{"compound": "wurtzite AlN", "space_group": "P63mc", "system": "Ga on Al's site next to interstitial H, charge 0, spin 1/2, about Cs symmetry, nucleus: Al with 4 N at 1.88 to 1.90 Å, 3.97 Å from the atom with the most spin", "method": "r2SCAN on HSE06 geometries", "remark": "this charge is never the stable one; the isotropic part lacks core polarization", "²⁷Al Fermi contact coupling A_iso [MHz]": 27.9, "²⁷Al dipolar hyperfine coupling b (A∥ = a_iso + 2b) [MHz]": 2.82}
{"compound": "theta-Al2O3", "system": "magnesium substitutional on aluminum neighboring a hafnium substitutional on aluminum (MgAl–HfAl), charge -1, spin 1/2, on the Al site with 6 O at a mean 1.93 Å and the Al site with 6 O at a mean 1.93 Å, about C1 symmetry, nucleus: Al with 4 O at 1.75 to 1.79 Å, 3.0 Å from the atom with the most spin", "method": "PBEsol on HSE06 geometries", "remark": "the isotropic part lacks core polarization", "²⁷Al Fermi contact coupling A_iso [MHz]": 35.9, "²⁷Al dipolar hyperfine coupling b (A∥ = a_iso + 2b) [MHz]": 5.99}